Calculated properties

## KFe(CO3)2 (Pa-3)
r2SCAN results
magnetic moment per atom: 0.00 μB per atom